formula & case & functional & remark & Bader charge on Ru in the ground state [e] & net Bader charge of the core-ionized ruthenium atom, core-hole charge included [e] & initial-state Ru 3d5/2 CLS range over like atoms (max − min) [eV] \\
\hline
bare Ru(0001) slab & surface Ru atom (bonded to 9 Ru, and to F of the adsorbate; 0.1 Å above the adsorbate-free surface's top heavy atom; one of 7 alike) beside the adsorbed product of the step MoF6 → MoF5* + F*, coverage = 0.99/nm2 & r²SCAN on r²SCAN+rVV10 geometries & the product may have lower forms & 0.19 & -0.10 & 0.07 \\
bare, unpassivated (110) RuAl & surface Ru atom (bonded to 6 Al and 4 Ru, and to Cl and W of the adsorbate; 0.2 Å above the adsorbate-free surface's top heavy atom; one of 2 alike) beside intact adsorbed WOCl4, coverage = 1.00/nm2 & r²SCAN on r²SCAN+rVV10 geometries & at best metastable, as a reacted form is lower & -1.36 & -1.28 & 0.20 \\